First-principles data

ZnPuCl6 in P-31m, trigonal by r2SCAN+rVV10 => hole mass (in the ab plane) 24 m_e, hole mass (along c) 1.1 m_e